Simulation summary

Fe3Co2Al3 [R3m], under 9 GPa pressure by EAM (force field) -> mean atomic volume 12.0 A^3/atom
β-Na3SbS4 by SevenNet-l3i5+D3(BJ) (machine-learned potential) -> E_form -0.90 eV atom⁻¹
Ti4FeCo3 [I4/mmm], ordered I4/mmm structure with 42% unlike-atom pairs by DFT-PBEsol -> E_form -0.43 eV atom⁻¹
ZnGa2SiO6 [P-6m2] by rev-vdW-DF2 -> E_form -1.93 eV atom⁻¹
YScIn2N4 [I-4m2] by mBJ -> onset energy of strong light absorption (abs. coeff. 10/μm) 3.350 eV, optical reflectivity at a wavelength of 589 nm 23.51 %, n at 589 nm 2.883, imaginary part of the refractive index at 589 nm 0.000, n at 193 nm 2.124, imaginary part of the refractive index at 193 nm 1.878
C10H18Br2N4S2Sn [P-1], under 6 GPa pressure by r2SCAN+D3(BJ) (remark: doubtful: the cells may differ in a second way, such as a distortion that only some of them made, so their differences needn't come from the stated change) -> min. optical phonon freq. at Γ (imag. as negative) 63.86 1/cm
Au8In2SnPbSb4 [Cmmm] by HSEsol -> mean atomic volume 22.6 A^3/atom
ordered W1.5Mo1.5Pt [P-4m2], under biaxial strain of -2.4% in the (001) plane by DFT-PBEsol -> mean atomic volume 15.0 A^3/atom